{"formula": "Pb4S4SnTe", "sg": "R3m, #160", "xc": "r²SCAN+rVV10", "cell volume per atom [Å^3/atom]": 27.1}
{"formula": "AsGa5InSb5", "sg": "P3m1, #156", "case": "uniaxial strain ε = +2.4% along [0001]", "xc": "AM05", "calculated band-gap energy [eV]": 0.00}